DFT results

## (11-20) delafossite copper indium oxide surface (R-3m), 10.1 Å film
HSE06+D3(BJ) results
EA: 3.88 eV

## (10-10) hexagonal As2Ga3P surface (P6_3mc), 10.2 Å film
DFT (PBE) results
EA: 3.89 eV

## (010) orthorhombic Si4TaW surface (Cmmm), 4.0 Å film
DFT (r2SCAN) results
surface energy σ: 2.38 J/m²

## (001) orthorhombic AgAu2Sn surface (Cmcm), 4.9 Å film
r2SCAN+D3(BJ) results
remark: doubtful: it includes the strain energy of another functional's geometry
surface energy σ: 0.87 J/m²